Compound, Symmetry, Method, Remark, Result
ZnK₂Br₄, P2₁, r2SCAN+rVV10 and r2SCAN, -, largest longitudinal e 0.41 C/m²; largest longitudinal d 22.4 pC/N; largest longitudinal g 256 mV m/N; largest clamped film e31f 0.31 C/m²; largest harvesting figure 1.2 GPa
NbCu₃SeS₃, R3m, r²SCAN, signs depend on the cell's orientation, ions' part of the Pockels coefficient (r33) 0.07 pm/V; ions' part of the Pockels coefficient (r13) -0.02 pm/V; ions' part of the Pockels coefficient (r51) -0.08 pm/V; ions' part of the Pockels coefficient (r22) -0.07 pm/V
Hf₂SrBaO₆, I4̄2m, HSE06, -, electronic permittivity 4.01; refractive index 2.00; birefringence 0.016; reflectance below the gap 0.111; electronic polarisability 16.9 Å³ per formula unit
tetragonal BiOI, -, r2SCAN + spin-orbit coupling, -, undoped carriers of each sign (900 K) 2e+16 per cm³